Computed values

Task: estimate the optB88-vdW//rev-vdW-DF2 result for the decomposition of surface-bound CHC(CF3)O to surface-bound CC(CF3)O and hydrogen adatom on Rh(100) (remark: not checked against measurements).
Answer: reaction energy (each species adsorbed separately) 0.33 eV

Task: estimate the HSE06-D3(BJ)//r²SCAN+rVV10 result for the reaction Li* + F* + NH3(g) → Li(NH2)* + HF(g) at a top Li atom (originally bonded to 5 F) on LiF(100) (1.18 nm² cell) (remark: not checked against measurements).
Answer: reaction energy of the ligand's uptake 2.17 eV

Task: estimate the RPBE result for tantalum trialuminide (TaAl3) (I4/mmm) (D0₂₂, isotropic in-plane tension of (110), free to relax along the normal).
Answer: mean in-plane true stress (at 0.8% biaxial strain) 2.46 GPa, mean in-plane true stress (at 2% biaxial strain) 5.79 GPa, mean in-plane true stress (at 4% biaxial strain) 10.5 GPa, mean in-plane true stress (at 6% biaxial strain) 14.1 GPa, mean in-plane true stress (at 8% biaxial strain) 17.0 GPa and mean in-plane true stress (at 10% biaxial strain) 19.1 GPa

Q: What does r²SCAN+rVV10 give for the band of the O-H stretch of weakly hydrogen-bonded OH bonded to three La (one mode per cell) at the reacting site after the step O-H* + SiMe3(NMe2) → O-SiMe3* + HNMe2 on hydroxylated (0001) surface of hexagonal La2O3 with 10.0 OH groups per square nanometer (1.2 nm² surface cell) (remark: such values missed their lab check in r2SCAN+rVV10; one of several forms of this termination; the product may have lower forms)?
A: The harmonic wavenumber is 3785 cm-1 and the harmonic wavenumber with D in place of H is 2754 cm-1.

Task: estimate the RPBE//rev-vdW-DF2 result for the reaction Ir(cyclo[CH2CH2CHCHCH2CHCHCH])(MeCp)* → Ir(MeCp)* + cyclo[CH2CH2CHCHCH2CHCHCH]* on Ir(100) (remark: an adsorbate's ring lies on the surface, and has nearly left its metal; close to its periodic image, so may depend on the cell's size; DFT didn't follow the whole path).
Answer: activation barrier from the adsorbed reactant 1.12 eV

Task: estimate the r²SCAN result for an In atom (bonded to 5 O; 3.87 Å from the defect) at interstitial H (charge -1; as H on metal; nearest metals In at 1.9 Å, In at 2.0 Å, In at 2.8 Å, In at 3.0 Å and In at 3.3 Å) in amorphous In2O3 (remark: not checked against measurements; a learned potential made the glass; usually not the lowest form at this charge; without the cell's charged background, about 0.2 eV higher per unit of positive charge; with the core hole its sign may differ).
Answer: initial-state In 1s binding-energy shift (relative to its element's mean in the defect-free film) 0.28 eV and initial-state In 1s binding-energy shift (relative to the same atom without the defect) -0.01 eV

Task: estimate the r²SCAN+rVV10 result for a slab model of the tetragonal HfO2 (101) surface (P42/nmc, free-standing, 6 cation layers) (indexed on a 3.6 × 3.6 × 5.2 Å cell, with 2 H2O taken up on each face, doped with 2 Al for Hf and 1 O vacancy per 45 Å² cell, dopants in the outermost cation layer at the face with the lower vacuum level before doping) (remark: not checked against measurements; includes the doped film's leaving its phase).
Answer: solution energy (taking up corundum and giving off monoclinic HfO2) 0.078 eV per Al

Q: What does RPBE//r²SCAN+rVV10 give for the removal of one surface atom as AsO(g) on O-covered GaAs(110) at a coverage of 13.3 O atoms/nm², starting from the clean surface (1.35 nm² supercell) (remark: not checked against measurements; a rebuilt layer, which a real surface needn't reach; an upper bound)?
A: The removal energy (at the easiest site found, with any ligands taken from the surface) is 3.37 eV.

Q: What does HSE give for a native C interstitial complexed with a vanadium substitutional on Si in 4H-carborundum (4H polytype, charge +2, spin 1/2, on the quasi-cubic site of Si, about Cs symmetry, nucleus: Si with 4 C at 1.86 to 1.92 Å, 3.55 Å from the atom with the most spin, mean of 2 alike)?
A: The net spin on the atom (in its Voronoi cell) is 0.031 electrons, the net s spin on the atom (in its PAW sphere) is 0.006 electrons, the net p spin on the atom (in its PAW sphere) is 0.017 electrons and the net d spin on the atom (in its PAW sphere) is 0.004 electrons.

Q: What does HSE06//r²SCAN+rVV10 give for the reaction HF(g) → HF(surface, split or whole) on β-Si3N4(10-10) with 4.5 NH2 and 4.5 NH per nm², after adsorbing 3.0 HF per nm² (1.32 nm² cell) (remark: not checked against measurements)?
A: The mean reaction energy (from zero up to this coverage) is -1.36 eV and the mean reaction energy (from 1.5 per nm² up to this coverage) is -1.32 eV.

Task: estimate the DD-r²SCAN result for the Si_Al–N_O pair in alpha-aluminium oxide (R-3c) (lowest-energy configuration for each charge state) (remark: not checked against measurements).
Answer: relaxation volume (charge 0) -0.9 Å³, slope of the formation energy with tensile biaxial strain in the (001) plane (charge 0) 22 meV/%, slope of the formation energy with tensile strain under uniaxial stress along [100] (charge 0, minimum over orientations) -1 meV/% and slope of the formation energy with tensile strain under uniaxial stress along [100] (charge 0, maximum over orientations) 21 meV/%

Q: What does RPBE give for a single Ag adatom on bare CoSi2(111), ending in a Si-Co-Si trilayer (remark: the same calculation in r2SCAN+rVV10 missed its lab check on metal adatoms)?
A: The adsorption energy from the free atom (negative if bound) is -2.376 eV.